First-principles data

Task: estimate the revTPSS result for WMoTaC3 (P-6) (on the lattice of WMoCrC3).
Answer: density of states within about 0.2 eV of the Fermi energy 0.334 states/eV per atom

Q: What does LDA give for MgPtPdSn (F-43m)?
A: The density of states within about 0.2 eV of the Fermi energy is 0.352 states/eV per atom and the average electron speed at the Fermi level is 9.435 10⁵ m/s.

Task: estimate the HSE06 result for LaSc3S4 (Pm-3m) (+1.5% biaxial strain in the (001) plane, other dimensions held).
Answer: density of states within about 0.2 eV of the Fermi energy 0.485 states/eV per atom, strain energy 7.015 meV per atom and mean in-plane normal stress in the tension-positive convention 3.589 GPa

Task: estimate the HSEsol result for Ta3Zn (Pm-3n).
Answer: density of states within about 0.2 eV of the Fermi energy 0.800 states/eV per atom